Simulation summary

An N atom (in a molecule with no bond to the surface; bonded to 2 H and C; accepting an H bond from O, donating an H bond to O) of intact adsorbed BuNH2 on SiO<sub>2</sub> (amorphous, 4.1 surface OH per nm²) (surface coverage 0.69 nm⁻²) was studied in HSE06 ΔSCF on r2SCAN+rVV10 geometries (remark: not checked against measurements; one small patch, and a learned potential made the glass; the surface is metastable, as it has a lower form), where its core-level N 1s binding-energy shift (relative to N bonded to 2 H and C in gaseous BuNH2) equals 0.37 eV.